Calculated properties

Crystal; Symmetry; Theory; Computed band gap [eV]
Cu3PSe2S2; Pmn2_1; r²SCAN+rVV10; 0.83
Mg4NiO5; P-3m1; r²SCAN+U; 3.68